First-principles data

| formula | space group | theory | average volume per atom [A^3/atom] |
|---|---|---|---|
| NiMn2S3 | P63/mcm | DFT-r2SCAN | 16 |